* rocksalt ZrN (Fm$\bar{3}$m): LDA density of states N(E) averaged over approximately E$_F$ ± 0.4 eV 0.309 states/eV per atom
* Al$_2$Cu (P$\bar{3}$m1), (0001) slab, 12.4 Å thick layer: LDA work function φ 4.41 eV